Calculated properties

Crystal & System & Theory & Remark & Ta 4f BE shift vs. TaF$_{5}$(g) (solid from E$_{F}$, gas from E$_{vac}$) [eV] & Ta 4f core-level shift relative to the mean binding energy inside the electrode [eV] \\
\hline
a-Al$_{2}$O$_{3}$ between two TaN(001) contacts & Ta atom (bonded to 5 N at 2.18 to 2.72 Å and 1 Ta at 2.98 Å; 2.4 Å into the electrode from the electrode's outer plane) in a stack & r2SCAN ΔSCF & atoms' shifts narrowly missed their lab check; one small model of the interface; the stack has a lower, rebuilt form & -12.48 & -0.71 \\